Simulation summary

Calculations on Ge$_{2}$SeTe (space group R-3m) (under 1 GPa) with PBE yield a relative volume variation of -1.797 %.